{"compound": "O interstitial in an amorphous In-Zn mixed oxide (In:Zn = 2:1 by moles of metal)", "system": "Fermi level at the conduction band edge, relative to ½O2", "method": "HSE06 (relaxed in HSE06)", "remark": "a learned potential made the glass; not checked against measurements, and a related check on crystals missed", "standard deviation over sites of the formation energy (charge 0) [eV]": 0.20, "standard deviation over sites of the formation energy (charge -1) [eV]": 0.19, "standard deviation over sites of the formation energy (charge -2) [eV]": 0.22}
{"compound": "O vacancy binding two H atoms in amorphous In-Ga-Zn-O (In:Ga:Zn = 5:1:6)", "system": "E_F at the CBM, chemical potentials referenced to ½O2 and ½H2", "method": "r2SCAN", "remark": "a learned potential made the glass; not checked against measurements", "standard deviation over sites of the formation energy (charge +2) [eV]": 0.44}
{"compound": "F on O's site in amorphous In-Ga-Zn oxide (In:Ga:Zn = 3:2:1)", "system": "Fermi level at the conduction band minimum, against ½F2 and ½O2", "method": "HSE06 (relaxed in HSE06)", "remark": "a learned potential made the glass; not checked against measurements", "standard deviation over sites of the formation energy (charge +1) [eV]": 0.28}
{"compound": "H interstitial in an amorphous In-Ga mixed oxide (In:Ga = 1:1 by moles of metal)", "system": "Fermi level at the conduction band edge, relative to ½H2", "method": "HISS", "remark": "a learned potential made the glass; not checked against measurements", "standard deviation over sites of the formation energy (charge +1) [eV]": 0.27, "standard deviation over sites of the formation energy (charge -1, counting only the hydride at -1) [eV]": 0.26}